Compound	Space group	Theory	Result
triclinic Gd5O12ScTe	P1, no. 1	r2SCAN	bulk modulus 147 GPa
rhombohedral AlS6Sb2Sc	R3m, no. 160	rVV10	formation energy -0.9 eV per atom